Relaxed structures from a DFT study of atomic I adsorbed on Si-terminated TaSi2(10-12) precovered with 15.7 F per nm²

They can include metastable forms and reference structures, such as a clean host or a free molecule. Learned potentials proposed many of the starting structures, and made any amorphous part.

A slab (F24ISi60Ta27), relaxed in rev-vdW-DF2 with the first 45 atoms held:
112
Lattice="14.3049 0 0 -4.6427 10.6756 0 0 0 25" pbc="T T F"
Si 10.787 1.638 6
Si 6.519 2.264 6.038
Si -0.298 5.197 6
Si 9.74 5.822 6.038
Si 2.923 8.755 6
Si -1.344 9.381 6.038
Si 13.721 0.529 6.488
Si 2.636 4.087 6.488
Si 5.857 7.646 6.488
Ta 8.317 0.564 6.88
Si 4.068 1.101 6.86
Ta 11.538 4.123 6.88
Si 7.289 4.66 6.86
Ta 0.454 7.681 6.88
Si 10.509 8.218 6.86
Ta 0.257 3.004 7.31
Ta 3.478 6.563 7.31
Ta 6.698 10.121 7.31
Ta 1.67 0.107 7.74
Ta 4.891 3.665 7.74
Ta 8.112 7.224 7.74
Si 9.069 3.049 7.759
Si -2.015 6.607 7.759
Si 1.205 10.166 7.759
Si 12.182 1.921 8.132
Si 1.098 5.48 8.132
Si 4.319 9.038 8.132
Si 6.761 2.045 8.581
Si 2.493 2.671 8.62
Si 9.981 5.604 8.581
Si 5.714 6.229 8.62
Si -1.103 9.162 8.581
Si 8.935 9.788 8.62
Si 9.695 0.936 9.069
Si -1.389 4.494 9.069
Si 1.831 8.053 9.069
Si 0.042 1.508 9.442
Si 3.263 5.067 9.442
Si 6.483 8.625 9.442
Ta 4.291 0.971 9.461
Ta 7.512 4.53 9.461
Ta 10.733 8.088 9.461
Ta 10.536 3.411 9.891
Ta -0.548 6.97 9.891
Ta 2.672 10.528 9.891
Ta 11.943 0.524 10.329
Si 5.025 3.444 10.342
Ta 0.847 4.09 10.307
Si 8.279 7.02 10.293
Ta 4.083 7.643 10.314
Si -2.83 10.574 10.357
Si 8.184 2.347 10.726
Si 11.403 5.896 10.688
Si 0.29 9.45 10.681
Si 2.746 2.479 11.189
Si 5.93 6.051 11.221
Si 12.785 3.111 11.273
Si 1.695 6.649 11.262
Si 9.226 9.633 11.293
Si 4.936 10.239 11.253
Si 8.921 4.916 11.61
Si -2.216 8.494 11.616
Si 5.694 1.379 11.669
Ta 6.824 8.535 11.941
Ta 0.348 1.439 12
Ta 3.532 4.924 11.966
Si 10.351 1.932 12.106
Si -0.799 5.507 12.124
Si 2.453 9.001 12.095
Ta 9.806 7.29 12.315
Ta 3.362 0.212 12.382
Ta 6.649 3.848 12.385
Ta 0.016 8.024 12.803
Ta 7.915 0.953 12.867
Ta 11.113 4.516 12.852
Si 4.52 7.96 12.97
Si 12.392 0.909 13.111
Si 1.254 4.669 13.115
Si 7.29 6.358 13.312
F 0.704 3.101 13.623
F 7.271 9.977 13.596
Si 1.032 10.33 13.622
F 3.991 6.45 13.668
F 3.58 1.728 14.044
Si 3.902 3.39 14.004
Si 0.944 0.374 14.327
F -2.284 10.107 14.304
F 10.262 7.781 14.388
F 5.504 3.214 14.458
Si 8.042 3.6 14.524
F 9.663 4.061 14.556
Si 11.436 6.538 14.598
F -1.524 7.55 14.553
Si 4.096 9.758 14.551
F 12.177 3.591 14.66
F 0.956 7.363 14.689
F 8.209 1.948 14.87
F 7.001 6.535 14.909
F 9.594 10.073 15.106
F 5.597 0.144 15.172
Si 12.039 1.998 15.178
Si 1.205 5.776 15.219
F 3.278 3.721 15.445
F 1.368 1.397 15.486
F 5.392 9.937 15.496
F 3.063 9.022 15.563
F 10.658 1.973 15.959
F 7.638 4.076 15.99
F -0.071 5.456 16.118
F 2.411 6.042 16.206
F 13.159 1.919 16.295
I 11.066 6.12 16.98

A slab (F24ISi60Ta27), relaxed in rev-vdW-DF2 with the first 45 atoms held:
112
Lattice="14.3049 0 0 -4.6427 10.6756 0 0 0 25" pbc="T T F"
Si 10.787 1.638 6
Si 6.519 2.264 6.038
Si -0.298 5.197 6
Si 9.74 5.822 6.038
Si 2.923 8.755 6
Si -1.344 9.381 6.038
Si 13.721 0.529 6.488
Si 2.636 4.087 6.488
Si 5.857 7.646 6.488
Ta 8.317 0.564 6.88
Si 4.068 1.101 6.86
Ta 11.538 4.123 6.88
Si 7.289 4.66 6.86
Ta 0.454 7.681 6.88
Si 10.509 8.218 6.86
Ta 0.257 3.004 7.31
Ta 3.478 6.563 7.31
Ta 6.698 10.121 7.31
Ta 1.67 0.107 7.74
Ta 4.891 3.665 7.74
Ta 8.112 7.224 7.74
Si 9.069 3.049 7.759
Si -2.015 6.607 7.759
Si 1.205 10.166 7.759
Si 12.182 1.921 8.132
Si 1.098 5.48 8.132
Si 4.319 9.038 8.132
Si 6.761 2.045 8.581
Si 2.493 2.671 8.62
Si 9.981 5.604 8.581
Si 5.714 6.229 8.62
Si -1.103 9.162 8.581
Si 8.935 9.788 8.62
Si 9.695 0.936 9.069
Si -1.389 4.494 9.069
Si 1.831 8.053 9.069
Si 0.042 1.508 9.442
Si 3.263 5.067 9.442
Si 6.483 8.625 9.442
Ta 4.291 0.971 9.461
Ta 7.512 4.53 9.461
Ta 10.733 8.088 9.461
Ta 10.536 3.411 9.891
Ta -0.548 6.97 9.891
Ta 2.672 10.528 9.891
Ta 11.926 0.509 10.283
Ta 0.85 4.089 10.303
Ta 4.087 7.634 10.301
Si 5.002 3.457 10.354
Si 8.279 7.017 10.362
Si -2.816 10.56 10.358
Si 8.186 2.354 10.73
Si 11.354 5.888 10.73
Si 0.299 9.457 10.663
Si 2.742 2.475 11.194
Si 5.943 6.031 11.178
Si 1.701 6.634 11.21
Si 9.186 9.609 11.201
Si 4.933 10.241 11.249
Si 12.816 3.097 11.273
Si 8.924 4.938 11.617
Si -2.226 8.471 11.649
Si 5.697 1.371 11.664
Ta 6.762 8.504 11.923
Ta 0.353 1.387 11.981
Ta 3.501 4.962 11.998
Si 10.362 1.882 12.079
Si -0.851 5.484 12.127
Si 2.462 8.995 12.056
Ta 3.407 0.192 12.394
Ta 6.625 3.816 12.373
Ta 9.787 7.368 12.436
Ta 0.068 8.014 12.764
Ta 7.92 0.989 12.891
Ta 11.116 4.385 12.863
Si 12.408 0.831 13
Si 4.479 8.036 12.977
Si 1.134 4.644 13.074
Si 7.028 6.318 13.521
F 0.858 2.998 13.574
F 3.9 6.516 13.598
F 7.274 9.963 13.596
Si 1.095 10.3 13.613
F 3.854 1.73 14.031
Si -3.821 10.601 14.045
F 9.886 9.027 14.128
Si 4.902 3.098 14.181
F 3.577 4.12 14.183
Si -2.704 6.513 14.239
F 8.6 6.638 14.209
F -2.195 10.189 14.348
F -1.294 7.519 14.418
Si 7.938 3.619 14.513
F 9.561 4.124 14.47
F 1.229 7.325 14.587
Si 4.124 9.82 14.599
F 12.127 1.421 14.727
F 8.292 1.998 14.899
F 6.233 6.486 14.929
Si 12.115 3.212 15.02
F 5.62 0.007 15.191
Si 1.227 5.751 15.177
F 0.445 0.446 15.507
F 5.426 10.079 15.507
F -0.707 3.284 15.615
F 3.149 9.041 15.631
F 5.159 2.931 15.747
F 7.625 4.163 15.977
F 2.517 5.694 16.089
F -0.017 5.788 16.162
F 11.187 3.105 16.316
I 10.884 6.762 16.585

A slab (F24Si60Ta27), relaxed in rev-vdW-DF2 with the first 45 atoms held:
111
Lattice="14.3049 0 0 -4.6427 10.6756 0 0 0 25" pbc="T T F"
Si 10.787 1.638 6
Si 6.519 2.264 6.038
Si -0.298 5.197 6
Si 9.74 5.822 6.038
Si 2.923 8.755 6
Si -1.344 9.381 6.038
Si 13.721 0.529 6.488
Si 2.636 4.087 6.488
Si 5.857 7.646 6.488
Ta 8.317 0.564 6.88
Si 4.068 1.101 6.86
Ta 11.538 4.123 6.88
Si 7.289 4.66 6.86
Ta 0.454 7.681 6.88
Si 10.509 8.218 6.86
Ta 0.257 3.004 7.31
Ta 3.478 6.563 7.31
Ta 6.698 10.121 7.31
Ta 1.67 0.107 7.74
Ta 4.891 3.665 7.74
Ta 8.112 7.224 7.74
Si 9.069 3.049 7.759
Si -2.015 6.607 7.759
Si 1.205 10.166 7.759
Si 12.182 1.921 8.132
Si 1.098 5.48 8.132
Si 4.319 9.038 8.132
Si 6.761 2.045 8.581
Si 2.493 2.671 8.62
Si 9.981 5.604 8.581
Si 5.714 6.229 8.62
Si -1.103 9.162 8.581
Si 8.935 9.788 8.62
Si 9.695 0.936 9.069
Si -1.389 4.494 9.069
Si 1.831 8.053 9.069
Si 0.042 1.508 9.442
Si 3.263 5.067 9.442
Si 6.483 8.625 9.442
Ta 4.291 0.971 9.461
Ta 7.512 4.53 9.461
Ta 10.733 8.088 9.461
Ta 10.536 3.411 9.891
Ta -0.548 6.97 9.891
Ta 2.672 10.528 9.891
Ta 11.94 0.524 10.32
Si 5.021 3.443 10.343
Ta 0.853 4.085 10.307
Si 8.253 7.03 10.277
Ta 4.087 7.639 10.309
Si -2.828 10.581 10.355
Si 8.181 2.351 10.722
Si 11.386 5.874 10.684
Si 0.307 9.456 10.673
Si 2.751 2.475 11.186
Si 5.921 6.046 11.228
Si 1.703 6.647 11.249
Si 12.798 3.08 11.272
Si 9.226 9.652 11.274
Si 4.93 10.239 11.258
Si 8.92 4.94 11.629
Si -2.209 8.453 11.644
Si 5.699 1.378 11.67
Ta 6.809 8.54 11.931
Ta 0.359 1.429 11.992
Ta 3.522 4.921 11.971
Si 10.345 1.894 12.084
Si -0.771 5.508 12.124
Si 2.471 9.006 12.089
Ta 9.709 7.345 12.306
Ta 3.364 0.195 12.392
Ta 6.646 3.845 12.386
Ta 11.121 4.407 12.809
Ta 0.056 8.044 12.793
Ta 7.932 0.982 12.877
Si 4.516 7.967 12.977
Si 12.402 0.907 13.105
Si 1.248 4.634 13.139
Si 7.278 6.365 13.301
F 0.718 3.055 13.627
Si -2.481 6.745 13.614
F 7.265 9.979 13.587
Si 1.056 10.354 13.614
F 3.977 6.457 13.668
F 3.547 1.744 14.044
Si 3.92 3.396 14.007
Si 0.928 0.281 14.275
F -2.237 10.101 14.285
F 5.53 3.179 14.426
F 10.394 7.405 14.437
Si 8.081 3.667 14.515
F 12.148 3.586 14.647
F 9.685 4.201 14.566
F -1.429 7.642 14.572
Si 4.106 9.772 14.558
F 1.036 7.322 14.67
F 8.278 2.012 14.846
F 6.953 6.547 14.888
F 9.638 9.852 14.951
F 5.628 0.228 15.144
Si 12.025 1.99 15.177
Si 1.039 5.735 15.233
F 1.257 1.273 15.488
F 3.346 3.753 15.459
F 5.405 9.934 15.503
F 3.062 9.05 15.57
F 10.639 1.984 15.947
F -0.373 5.531 15.946
F 7.651 4.112 15.982
F 13.134 1.927 16.305
F 2.113 5.863 16.385
